Calculated properties

According to r²SCAN molecular dynamics, the recoil ejection of N from the surface of bare cubic TaN(100) (kick 50° from the outward normal at a random open azimuth to the N atom, which has 5 N-Ta bonds to the surface and is outermost, 0.77 nm² cell at 0 K, one trajectory after a recoil of 11.22 eV) has a vertical rise Δz of N at 6.67 fs of 0.53 Å, a vertical rise Δz of N at 13.05 fs of 1.05 Å, a vertical rise Δz of N at 19.12 fs of 1.51 Å, a vertical rise Δz of N at 28.3 fs of 2.05 Å, a vertical rise Δz of N at 39.39 fs of 2.50 Å and a vertical rise Δz of N at 55.92 fs of 3.03 Å.
According to DFT (r2SCAN), H interstitial in amorphous In-Si-Zn-O (In:Si:Zn = 3:1:2) (q = -1, hydroxyl site: O coordinated by Zn (2.01 Å), In (2.27 Å), In (2.61 Å), next O 2.49 Å away from H) (remark: a learned potential made the glass; this method's wavenumbers just missed their lab check) has a harmonic O–H stretch wavenumber of 3686 cm-1, a d_O-H of 0.969 Å and a Bader charge on H of 0.56 e.